gaseous NCl3⁻, doublet, much stretched, anion of: nitrogen trichloride by ωB97X-D3(BJ) => shortest N-Cl distance 1.717 Å